First-principles data

Q: What does PW6B95-D3(BJ)//ωB97X-D3(BJ) give for the product complex of the gas-phase protolysis Rh(MeCp)(chd) + CH3OH → Rh(CH3O)(chd) + MeCpH (singlet; MeCpH: 1-methylcyclopentadiene, chd: 1,3-cyclohexadiene) (remark: not checked against measurements)?
A: The enthalpy at 298 K relative to the separated reactants is 98.2 kJ/mol.